At the DFT-r2SCAN level, Ni<sub>2</sub>AuAgPb<sub>4</sub> (space group P2/m) (on the lattice of Ni2AuAgSn4) shows a theoretical energy band gap of 0.00 eV. According to DFT-r2SCAN, Cs<sub>2</sub>BaSrTe<sub>2</sub>F<sub>2</sub> (space group P4mm) (at 4.5 GPa) has a theoretical energy band gap of 1.38 eV. According to HSE06@PBE, Li2PbO3 (space group Cmc21) (on the lattice of Li2GeO3) has a theoretical energy band gap of 2.37 eV. According to DFT-HSE06, Pt<sub>4</sub>NiCd (space group P4/mmm) has a theoretical energy band gap of 0.00 eV. At the DFT-HSE06 level, GeCPb<sub>6</sub> (space group Cmm2) shows a theoretical energy band gap of 0.00 eV. According to B1WC, Ba2SnTe3 (space group C2/c) (+1.5% biaxial strain in the (001) plane) has a theoretical energy band gap of 2.45 eV. According to DD-RSH-CAM, C5H4N2O2 (space group P21/m) (-3% uniaxial strain along [010]) has a theoretical energy band gap of 6.46 eV. At the DFT-HSE06 level, BaSr<sub>2</sub>CaHf<sub>2</sub>Ti<sub>2</sub>O<sub>12</sub> (space group R3m) shows a theoretical energy band gap of 4.05 eV. According to BLYP, Ti<sub>2</sub>NbGa<sub>2</sub> (space group P4/mbm) has a theoretical energy band gap of 0.00 eV. At the DFT-HSE06 level, Mg<sub>3</sub>Zn<sub>2</sub>STe<sub>4</sub> (space group R3m) (on the lattice of Cd3Zn2STe4) shows a theoretical energy band gap of 1.62 eV. According to HSEsol, NaBi<sub>2</sub>TaO<sub>6</sub> (space group R3) (R3 order with 46% unlike pairs) has a theoretical energy band gap of 3.65 eV. According to r2SCAN+D3(BJ), CB<sub>4</sub>Cl<sub>6</sub>O (space group R3m) (at 1.5 GPa) has a theoretical energy band gap of 4.42 eV. According to DFT-HSE06, MgHg<sub>3</sub>Se<sub>3</sub>Te (space group Amm2) has a theoretical energy band gap of 0.41 eV. At the DFT-r2SCAN level, CdInGaGeN<sub>4</sub> (space group I-4) (-1% uniaxial strain along [100]) shows a theoretical energy band gap of 0.96 eV. According to TASK, CaLaRu4Ge4 (space group P4/mmm) has a theoretical energy band gap of 0.00 eV. According to DFT-PBEsol, La<sub>4</sub>AsPTe<sub>2</sub> (space group Pmm2) (-2% biaxial strain in the (001) plane) has a theoretical energy band gap of 0.00 eV.